Computed values

According to rev-vdW-DF2, Al(N(CH3)2)3I(ads) on aluminum-terminated γ-TiAl(110) has a shortest bond from adsorbate Al to surface Al of 3.10 Å, a shortest bond from adsorbate N to surface Al of 2.06 Å, a longest Al-N bond length within the adsorbate of 2.01 Å, a longest C-N bond length within the adsorbate of 1.50 Å and a Al-I bond length within the adsorbate of 2.61 Å.
According to rev-vdW-DF2, Al(acac) adsorbed on Al/Sc-terminated Al3Sc(111) (acac: acetylacetonate) has a shortest bond from adsorbate Al to surface Al of 2.58 Å, a shortest bond from adsorbate Al to surface Sc of 2.98 Å, a shortest bond from adsorbate O to surface Sc of 2.31 Å, a longest C-C bond length within the adsorbate of 1.49 Å, a longest Al-O bond length within the adsorbate of 1.90 Å and a longest C-O bond length within the adsorbate of 1.32 Å.
According to rev-vdW-DF2, atomic Al adsorbed on Al-terminated θ-CuAl2(001) precovered with 15.7 Al per nm² (1.46 nm² cell) (remark: the surface itself rearranges) has a shortest bond from adsorbate Al to surface Al of 2.66 Å.
At the rev-vdW-DF2 level, AlH(CH3)F(ads) on RuAl(100) with Al termination shows a shortest bond from adsorbate Al to surface Al of 2.59 Å, a shortest bond from adsorbate Al to surface Ru of 2.61 Å, a shortest bond from adsorbate F to surface Al of 1.88 Å, a shortest bond from adsorbate H to surface Al of 1.76 Å, a Al-C bond length within the adsorbate of 1.97 Å and a C-H bond length within the adsorbate of 1.10 Å.